First-principles data

reaction Ru(C6H6)(tmm)* → Ru(cyclo[CCHCHCHCHCH])(tmm)* + H* on Ru(0001) precovered with 10.1 H per nm², 1.59 nm² cell, tmm: trimethylenemethane; r2SCAN+rVV10//rev-vdW-DF2 (remark: the same calculation in rev-vdW-DF2 missed its lab check on clean surfaces' barriers; the barrier may be too high, as the path starts above the reactants' lowest state; the search may have missed a lower arrangement of the layer; any barrier to entering the layer is left out); apparent activation energy relative to the gas-phase reactant: -1.07 eV